First-principles data

At the DFT-r2SCAN level, Y2ZrO5 [C2/m] shows an average volume per atom of 13.7 A^3/atom.
According to DFT-r2SCAN, Bi₂MnScO₆ [C2/c] (remark: without scattering by spins) has a BTE-calculated LTC along the a axis at room temperature using r2SCAN of 2.41 W m-1 K-1, a phonon thermal conductivity along b at room temperature from r²SCAN Boltzmann transport calculations of 1.92 W m-1 K-1, a lattice thermal conductivity along the c axis at room temperature (BTE, r2SCAN) of 2.59 W m-1 K-1, a κL (avg., isotopically pure, 300 K, r2SCAN-BTE) of 2.30 W m-1 K-1 and a lattice thermal conductivity along the most conductive direction at room temperature (BTE, r2SCAN) of 2.59 W m-1 K-1.
According to DFT-r2SCAN, Sc₂Ni₂Zn [P4/m] has an average volume per atom of 15.8 A^3/atom.
At the DFT-HSE06 level, Y₂GeO₅ [C2/c] shows a theoretical Eg of 5.87 eV.